Simulation summary

r²SCAN run on NbCrSe4 (space group Cmmm, no. 65) (remark: doubtful: it includes the strain energy of another functional's geometry) finished: E_f = -0.65 eV/atom
GGA-PBE run on SnS2 (space group Fd-3m), -0.5% biaxial strain in the (001) plane (remark: doubtful) finished: average electronic part of the relative permittivity = 7.026; vs experiment: unstrained SnS2 (P-3m1): electronic permittivity = 7.6 (in the basal plane, infrared reflectivity)
optB88-vdW run on In4PAs3 (space group P-43m) finished: mean atomic volume = 29.2 Å³ per atom
r²SCAN run on MgCa3LiB3N6 (space group R-3m, no. 166) finished: min. optical phonon freq. at Γ (imag. as negative) = 127.9 cm^-1, average electronic part of the relative permittivity = 4.161, orientationally averaged refractive index in the long-wavelength limit = 2.040, ne − no = -0.033
GGA-PBEsol run on ilmenite-type magnesium titanate, on the lattice of MgGeO3 finished: Hill shear modulus = 95.85 GPa, Hill Young's modulus EH = 249.1 GPa, elastic stiffness coefficient c11 = 368.7 GPa, elastic stiffness coefficient c12 = 179.6 GPa, elastic stiffness coefficient c13 = 121.8 GPa
GGA-PBEsol run on Mg3ZnO4 (space group R-3m), at 6 GPa finished: orientationally averaged effective hole mass (harmonic average) = 1.121 m_0
GGA-PBE run on scandium tantalate (ScTaO4) (space group P2/c, no. 13), on the lattice of InTaO4 (remark: doubtful) finished: electron effective mass = 2.03 m_0
HSE06@PBE run on t-zirconia finished: calculated smallest direct gap = 6.192 eV; vs experiment: ZrO2 (tetragonal, P42/nmc): smallest direct gap = 5.87 eV (film, nanostructure, 5 nm layers in Al2O3 nanolaminate, Al2O3 absorption subtracted, optical transmission and reflection)